{"compound": "clean m-ZrO2(-111)", "system": "Br atom (bonded to H, and to Zr of the surface) of intact adsorbed HBr, surface coverage 0.75 nm⁻²", "method": "r²SCAN on r²SCAN+rVV10 geometries", "remark": "at best metastable, as a reacted form is lower", "Bader atomic charge q(Br) in the electronic ground state [e]": -0.13, "Bader charge of Br with the core hole (hole charge included) [e]": 0.41, "number of electrons gained by the adsorbate on core-hole formation from Bader analysis, which overestimates the charge transfer": 0.14}
{"compound": "IrSi", "space_group": "Pnma", "system": "interstitial Br, another low site, Br next to 4 Ir and 5 Si, host Si/Ir displaced off the lattice sites, 1.07 Å from the nearest ideal Ir site", "method": "r2SCAN", "net Bader charge of bromine [e]": -0.33, "Br Bader volume [Å³]": 18.3}
{"compound": "pentatitanium trisilicide (Ti5Si3)", "space_group": "P63/mcm", "system": "diffusion of interstitial bromine, highest-lying saddle-point configuration for bromine migration in the [001] direction, 3-fold coordinated by titanium", "method": "r2SCAN", "net Bader charge of bromine [e]": -0.94, "Br Bader volume [Å³]": 20.8}
{"compound": "Pd", "space_group": "Fm-3m", "system": "Br migration by the interstitial mechanism, at the highest saddle for diffusion in three dimensions, Br next to 6 Pd, host Pd displaced off the lattice sites", "method": "r2SCAN", "remark": "run without spin, though r2SCAN would give the crystal moments", "net Bader charge of bromine [e]": -0.02, "Br Bader volume [Å³]": 14.2}
{"compound": "TiAl3", "space_group": "I4/mmm", "system": "Br trapped at a vacancy of Al, the lowest of the inequivalent Al sites, Br next to 4 Ti and 8 Al", "method": "r2SCAN", "net Bader charge of bromine [e]": -1.02, "Br Bader volume [Å³]": 21.0}
{"compound": "(2×2)-O/Ru(0001) (0.25 ML, hcp hollow)", "system": "Br atom (in Br3Ti; bonded to Ti) of reacted TiBr4 (split into Br3Ti (on O and Ru) and Br (on Ru)), surface coverage 0.99 nm⁻²", "method": "r²SCAN on r²SCAN+rVV10 geometries", "remark": "other products may be lower", "Bader atomic charge q(Br) in the electronic ground state [e]": -0.54, "Bader charge of Br with the core hole (hole charge included) [e]": 0.04, "number of electrons gained by the adsorbate on core-hole formation from Bader analysis, which overestimates the charge transfer": 0.77}
{"compound": "clean α-Al2O3(0001) surface", "system": "Br atom (bonded to Ti, and to Al of the surface; Br-Ti 2.77 Å, Br-surface Al 2.39 Å; one of 2 alike) of intact adsorbed TiBr4, surface coverage 0.73 nm⁻²", "method": "r²SCAN on r²SCAN+rVV10 geometries", "remark": "partly dissociated, with a bond stretched by over 18%", "Bader atomic charge q(Br) in the electronic ground state [e]": -0.69, "Bader charge of Br with the core hole (hole charge included) [e]": 0.02, "number of electrons gained by the adsorbate on core-hole formation from Bader analysis, which overestimates the charge transfer": 0.22}
{"compound": "TiSi2", "space_group": "Cmcm", "system": "Br trapped at a vacancy of Si, the lowest of the inequivalent Si sites, Br next to 4 Ti and 8 Si", "method": "r2SCAN", "net Bader charge of bromine [e]": -0.69, "Br Bader volume [Å³]": 18.7}